Calculated properties

Q: What does RPBE give for Ru2Al3 intermetallic in I4/mmm (Os2Al3 structure, under uniaxial tensile stress along [001]) (remark: the same calculation in r2SCAN missed its lab check)?
A: The tensile σ_ideal (first true-stress peak) is 14.3 GPa.

Q: What does RPBE give for an ordered alloy with In on 1 of 16 Si sites in silicon in Fd-3m (Si15In (F-43m), uncharged cell, stretched in the [111] direction with all other strains free to relax) (remark: not checked against measurements; earlier instabilities weren't tested)?
A: The tensile σ_ideal (first true-stress peak) is 15.1 GPa, the nominal tensile strain at the stress maximum is 16.4 % and the relative change in theoretical tensile strength σth vs. the pure host is -18.0 %.

Task: estimate the DFT-PBEsol result for an ordered alloy with Be on 1 of 8 Al sites in AlN in P63mc (wurtzite structure, neutral Al7BeN8 cell of symmetry P3m1, in tension along [0001], other stresses relaxed) (remark: not checked against measurements; earlier instabilities weren't tested; the crystal gives way abruptly).
Answer: tensile σ_ideal (first true-stress peak) 31.9 GPa and nominal tensile strain at the stress maximum 12.5 %

Task: estimate the RPBE result for Tl substituting for Au at the Σ7 (321)[-111] symmetric tilt grain boundary in fcc Au (uniaxial tensile strain along the GB normal at 0 K with fixed transverse dimensions, one thallium atom per 0.32 nm² of GB, bicrystal of 44 sites, 5.1 Å wide at its narrowest, 12 Å between GBs) (remark: not checked against measurements; a rearranged structure's, as it gave way in part first, so it may depend much on the loading steps; usually a few % past an instability).
Answer: maximum normal stress in a first-principles tensile test 4.1 GPa

Q: What does HSE06 on r2SCAN geometries give for C in Fd-3m (under a constant hydrostatic pressure of 8 GPa, in tension along [111], other stresses relaxed, stress and strain counted from the hydrostatic state) (remark: not checked against measurements)?
A: The ideal tensile strength estimated at the r2SCAN peak strain is 107.2 GPa.

Q: What does RPBE give for STO in Pm-3m (cubic perovskite structure, in tension along [100], other stresses relaxed) (remark: the same calculation in r2SCAN missed its lab check; in r2SCAN the structure is unstable, or nearly so, even before it's strained; earlier instabilities weren't tested)?
A: The tensile σ_ideal (first true-stress peak) is 18.5 GPa.

Task: estimate the DFT (r2SCAN) result for substitutional Sb at the Σ5(310)[001] symmetric tilt grain boundary in fcc Cu (uniaxial tensile strain along the GB normal at 0 K with fixed transverse dimensions, one antimony atom per 0.20 nm² of GB, bicrystal of 40 sites, 3.6 Å wide at its narrowest, 12 Å between GBs) (remark: not checked against measurements; usually a few % past an instability).
Answer: maximum normal stress in a first-principles tensile test 12.9 GPa

Task: estimate the DFT-PBEsol result for tungsten disilicide in I4/mmm (C11b, tension ∥ [100], all other σij = 0) (remark: the same calculation in r2SCAN missed its lab check; in r2SCAN an instability sets in before the peak).
Answer: tensile σ_ideal (first true-stress peak) 36.2 GPa